Calculated properties

Task: estimate the PBEsol ΔSCF on r2SCAN geometries result for substitutional strontium on the hafnium site (SrHf) in monoclinic HfO2 (charge -2, atom: O with 2 Hf at 1.95 to 2.04 Å and 1 Sr at 2.29 Å, 2.3 Å from the defect) (remark: such values missed their lab check).
Answer: ΔE_B(O 1s) relative to the same site in the perfect lattice -1.02 eV and O 1s XPS chemical shift vs. the mean of all oxygen sites in the defect-free crystal -1.26 eV

Q: What does r2SCAN+rVV10 give for a 3-atom Ru cluster on Ir(111) (lowest flat-lying form) (remark: its magnetic state differs between methods)?
A: The smallest Ru-Ru separation within the cluster is 2.51 Å, the min. distance to a surface iridium atom is 2.53 Å, the Bader charge transfer from the cluster to the support (positive when the cluster loses electrons) is 0.64 e, the cluster-projected net spin moment, Hirshfeld scheme is 5.1 μB and the cluster–support adhesion energy, E_adh (gas-phase cluster fixed in the adsorbed geometry as reference, positive for binding) is 9.91 eV.

Task: estimate the r2SCAN + T-matrix and Boltzmann transport result for substitutional molybdenum on the tin site (MoSn) in tetragonal rutile SnO2 (q = +2, defect density 1×10²⁰ cm⁻³, without phonon-carrier scattering) (remark: this method missed its lab check on dopants that give free carriers; the defect's scattering is probably a little low; the change in the bonds probably reaches beyond the atoms calculated).
Answer: avg. phonon-defect relaxation rate 1/τ_def (f = 1.5 THz) 1.6 ns⁻¹, avg. phonon-defect relaxation rate 1/τ_def (f = 2 THz) 36 ns⁻¹, avg. phonon-defect relaxation rate 1/τ_def (f = 3 THz) 59 ns⁻¹, avg. phonon-defect relaxation rate 1/τ_def (f = 4 THz) 71 ns⁻¹, avg. phonon-defect relaxation rate 1/τ_def (f = 6 THz) 69 ns⁻¹ and avg. phonon-defect relaxation rate 1/τ_def (f = 8 THz) 130 ns⁻¹

Q: What does rev-vdW-DF2 give for F adatom on Ru(0001) precovered with 7.9 SiF per nm² (1.02 nm² surface supercell) (remark: this method missed its lab check on clean surfaces; the layer has a lower arrangement that the search missed; the search may have missed a lower arrangement of the layer)?
A: The adsorption energy E_ads (negative = bound) is -4.08 eV and the shift in adsorption energy vs. the clean surface (positive if weaker) is 0.20 eV.

Task: estimate the RPBE result for diffusion of B along the Σ3 (111) symmetric tilt grain boundary with a [1-10] tilt axis in bcc W (remark: the same calculation in r2SCAN missed its lab check).
Answer: E_a along [1-10], with any defect formation energy included 2.32 eV, E_a along [11-2], with any defect formation energy included 2.32 eV, minimum activation energy over directions, referenced to bulk diffusion 0.75 eV and minimum Q_gb plus segregation energy, relative to lattice diffusion -2.48 eV

Task: estimate the transition-state theory on optB88-vdW//r2SCAN+rVV10 (no better than guessing on published processes) result for the initial uptake of MoCl5 after the inhibitor acetylacetone (enol) (100 Pa; a full layer wherever it stays) on clean cobalt (0001) versus OH-terminated amorphous SiO2 (4.1 OH/nm²) (precursor pressure at the surface 10 Pa) (remark: r2SCAN+rVV10 missed its lab check on sticking probabilities; first steps on ideal surfaces, not a film's selectivity; one patch of a glass that a learned potential made; the slab has a lower form; this approach missed its lab check on selectivity; uptake on Co(0001) is rough; uptake on SiO2 may be too low).
Answer: lg of the substrate-to-substrate uptake rate ratio, Co(0001) divided by SiO2, T = 550 °C 1.0

Task: estimate the r2SCAN on r2SCAN+rVV10 geometries result for the reaction Si-O + H2O → Si-OH + H-O of one molecule with one Si-O bond in borophosphosilicate glass (BPSG) with 3 B and 2 P atoms per 14 Si atoms (Si28B6P4O75 cell) (at one 1.65 Å bond selected for low product energy, attacked Si coordinated by 4 O, leaving O by 1 P and 1 Si, Si–O–P angle 137°) (remark: not checked against measurements; the glass is a bond-switching model).
Answer: relative energy ΔE of the reactant complex (free gas + empty glass = 0) 0.14 eV

Q: What does r2SCAN-D4/SMD//B3LYP-D4 give for Ge-H scission by HF2⁻ (aq., GeH(SiH3)F-H cluster for SiGe) (microsolvated by 3 extra waters, 1 mol/L etchant, associative route) (remark: this method missed its lab check; no saddle was found, so a constrained structure stands in for it)?
A: The activation free energy from the separated reactants to the first transition state (Ge–F bond formation) at 25 °C is 27.1 kJ mol⁻¹.

Task: estimate the TASK on r2SCAN geometries result for rhombohedral InGaZnO4 (R3m) with F substituting for 2.78% of the O (1.4×10²¹ dopants per cm³) (crystal with Ga and Zn in separate layers, periodic array of neutral dopants, site beside 1 Ga and 3 Zn, at the undoped r2SCAN lattice, site symmetry m, no spin-orbit coupling) (remark: the same calculation in HSE06 missed its lab check; another form is close in energy, and other methods may prefer it).
Answer: Burstein–Moss shift ΔE_BM (undoped host, rigid bands, same electron concentration) 1.265 eV, optical mass for the same number of electrons added to the frozen bands of the undoped host 0.476 m_e and unscreened ħω_p (undoped host, rigid bands, same electron concentration) 1.99 eV

Q: What does r2SCAN on r2SCAN+rVV10 geometries give for one NH3 molecule in hydrogenated amorphous silicon-carbon alloy (a-SiC:H) with 42 at.% H (model composition Si40C44H60) (at the migration bottleneck of one glass model, centred 1.47 Å from the nearest atom before gas insertion, tightest contact 1.58 Å from guest H to host H) (remark: not checked against measurements; the glass is a bond-switching model; a lower path may be missing)?
A: The permeation energy barrier ΔE_perm (top of the easiest pathway through the glass, with the free gas as zero) is 2.07 eV and the diffusion barrier (highest point on the lowest-barrier path through the glass, relative to the lowest-energy site) is 1.84 eV.

Q: What does HSE06 hybrid DFT give for an N dangling bond (backed by three Ga) near the interface of Al2O3 on GaN(0001) (1.3 Å into the GaN from interface 2, the N face, (000-1), of GaN against Al2O3, Fermi level at the VBM of GaN, against H2 molecules) (remark: one site in one model; not checked against measurements)?
A: The defect formation energy with the hydrogen-passivated site as the starting structure, charge 0 is 2.55 eV and the defect formation energy with the hydrogen-passivated site as the starting structure, charge -1 is 3.90 eV.

Q: What does HSE06 hybrid DFT give for Pca2₁ Hf0.5Zr0.5O2 with 6.25% Be on cation sites, compensated by vacancies on 3.12% of O sites (fully relaxed, single Hf15Zr15Be2O62 SQS) (remark: not checked against measurements)?
A: The bulk modulus (Voigt–Reuss–Hill average) is 198 GPa and the VRH shear modulus is 92 GPa.

Q: What does r2SCAN meta-GGA give for the Zr vacancy on Si-terminated C49 ZrSi2(021) (ideal cut) (remark: not checked against measurements; its lowest form is Si vacancy plus Si on Zr's site; a lower form of the defect may exist; may not be converged with the cell's size; another, rearranged cut of this plane is lower; this ideal face wouldn't be stable in equilibrium)?
A: The effective formation energy (stoichiometric bulk reference, 300 °C) is 0.55 eV.

Q: What does HSE06-D3(BJ)//r2SCAN+rVV10 give for the etch step (*Si)GeH2F → *SiF + GeH2(g) (GeH2 leaving) on H-terminated Si(111) (one H per surface Si atom) (1.15 nm² supercell) (remark: r2SCAN+rVV10 missed its lab check on desorption)?
A: The ΔE_r (final state: separated products) is 1.75 eV.

Q: What does HSE06 hybrid DFT give for interstitial W in In4AsP3 in P-43m (an ordered alloy) (remark: a lower state may be missing; a further charge may be stable; this method missed its lab check)?
A: The lowest stable charge state is 0.00 e.

Q: What does r2SCAN+rVV10 give for Mo(C6H6)2 adsorbed on a full inhibitor layer of bis(dimethylamino)dimethylsilane (bound by SiMe2(NMe2)2 + H* → SiC4H12N* + C2H7N; 2.1 per nm²), less one molecule per cell, on amorphous SiO2 with 4.1 OH per nm² (1.45 nm² cell) (remark: one patch of a glass that a learned potential made; the reference layer relaxed to a lower form; the slab has a lower form)?
A: The shortest H–O distance between the molecule and the surface (H in the molecule, O in the surface) is 2.47 Å, the vertical position of the precursor's Mo atom relative to the topmost non-hydrogen atom of the unperturbed layer, positive above is 0.1 Å and the q_Bader of the adsorbed molecule is 0.02 e.

Task: estimate the DFT (PBEsol) result for substitutional indium on the silicon site (InSi) in β-Si3N4 (defect charge of -1) (remark: its small supercell probably lowers the symmetry).
Answer: smallest eigenvalue of the on-site force-constant matrix of In 19.5 eV/Å², intermediate principal on-site spring constant k_mid of indium 23.3 eV/Å² and on-site spring constant k_max of indium in the direction of greatest stiffness 27.9 eV/Å²

Task: estimate the PBEsol on rescaled r2SCAN geometries (VASP) result for an interstitial He atom at the (4,4) 4SSF on (0001) in SiC in P63mc, No. 186 (4H polytype, Zhdanov symbol read towards the Si-terminated face, charge state q = 0) (remark: not checked against measurements).
Answer: minimum segregation energy over sites in or beside the fault (negative for attraction) -0.004 eV

Q: What does ωB97M-V/SMD//B3LYP-D4 with 12 explicit outer waters give for the aqueous half-reaction [Ru(NH3)(H2O)5]³⁺ + e⁻ ⇌ [Ru(NH3)(H2O)5]²⁺ (remark: the method's mean absolute error on like measurements is 0.19 V)?
A: The standard electrode potential relative to the standard hydrogen electrode (SHE) is 0.23 V.

Q: What does rev-vdW-DF2 give for AlBrCl* → AlBr* + Cl* on the Al-terminated Al3Ta(110) surface?
A: The breaking Al-Cl bond distance at the TS is 3.11 Å, the magnitude of the imaginary frequency at the transition state in the rigid-slab approximation is 38 1/cm, the net adsorbate charge at the transition state from Bader analysis is -0.82 e and the zero-point energy contribution to the forward activation barrier is -0.01 eV.

Task: estimate the DFT (PBEsol) result for tetragonal P42/nmc Hf0.5Zr0.5O2 with Ge substituting 25% of the cations (fully relaxed, single Hf12Zr12Ge8O64 SQS) (remark: the same calculation in r2SCAN+rVV10 missed its lab check; the tetragonal cell is distorted, and is tetragonal only on average; the cell is held, and may deform if free).
Answer: tr(ε^S)/3 (static, relative) 30.8, minimum principal value of the static relative permittivity tensor at fixed strain 18.6, intermediate principal low-frequency dielectric constant at constant strain, ionic plus electronic 32.1 and highest principal component of the static clamped-strain permittivity 41.9

Q: What does r2SCAN+rVV10 give for an inhibitor layer of 1-octanethiol (bound by OctSH → C8H17S* + ½ H2) on bare Cu(111) (1.48 nm² cell, 0.7 molecules per nm²)?
A: The mean S–Cu bond distance between adsorbate and surface is 2.26 Å, the Bader charge of the largest adsorbed moiety of a molecule, averaged over the molecules is -0.42 e and the change in cell dipole moment relative to the uninhibited surface, positive with the positive end outward is 0.65 e Å.

Q: What does PBE0-D3(BJ) on r2SCAN+rVV10 geometries give for one NH3 molecule in a-BN (sp²) (lowest-energy interstitial site of one cell, centre 2.02 Å from the nearest pristine host atom, shortest contact with the host N···B 1.62 Å) (remark: not checked against measurements; the glass is a bond-switching model; for the intact gas, which may also react with the glass)?
A: The dissolution energy (referenced to the free gas, negative if favorable) is -1.57 eV.

Task: estimate the r2SCAN meta-GGA result for hydrogen interstitial (H_i) in amorphous In-Zn oxide with In:Zn = 1:2 (charge q = -1, H threefold coordinated to Zn at 1.73, 1.75 and 1.77 Å, with its closest O 2.39 Å away) (remark: a learned potential made the glass; this method's wavenumbers just missed their lab check).
Answer: frequency of the highest harmonic H mode 1332 1/cm and q_Bader(H) -0.43 e